Experimentally, AlN (2H, P63mc) has a density of 3.26 g/cm³. Experimentally, AlN (P63mc) has a cohesive energy of 5.76 eV per atom (heats of formation). Within r2SCAN, AlN in #184 is found to have a ρ of 2.65 g/cm³ and a cohesion energy of 5.60 eV atom⁻¹.